Simulation summary

## tetragonal Ba2LaAg2TaO8 in P4/mmm
HSE06 hybrid DFT results
calculated band gap in the presence of spin-orbit coupling: 0.00 eV

## monoclinic Hf2Cr3Mn in C2/m
r2SCAN meta-GGA results
calculated band gap in the presence of spin-orbit coupling: 0.00 eV

## tetragonal Hf4ZrZn5 in P4/mmm
r2SCAN meta-GGA results
calculated band gap in the presence of spin-orbit coupling: 0.00 eV

## orthorhombic Ti3TaN2 in Cmcm
HSE06 hybrid DFT results
calculated band gap in the presence of spin-orbit coupling: 0.00 eV

## monoclinic YNi2Sn2 in C2/m
r2SCAN meta-GGA results
calculated band gap in the presence of spin-orbit coupling: 0.00 eV

## Tl4CaCd3F12 in Im-3m
HSE06 hybrid DFT results
calculated band gap in the presence of spin-orbit coupling: 5.21 eV

## rhombohedral Y8GaP3Te4 in R-3m
r2SCAN+rVV10 results
calculated band gap in the presence of spin-orbit coupling: 0.00 eV

## W5CrIr6 in Immm
r2SCAN meta-GGA results
calculated band gap in the presence of spin-orbit coupling: 0.00 eV